Task: estimate the MS-PBEl result for a neutral yttrium antisite on the magnesium site (YMg) (site 1 of 3) in Y4Mg5Ca in P4/mmm (40-atom cell, μ_i = μ_i(pure element)) (remark: doubtful: it includes the strain energy of another functional's geometry).
Answer: defect formation energy 1.03 eV

Task: estimate the DFT (PBEsol) result for a neutral Ni-on-Al antisite (13-fold site) in NiAl4 in I4/mmm (45-atom cell, Al-rich) (remark: doubtful).
Answer: defect formation energy 0.93 eV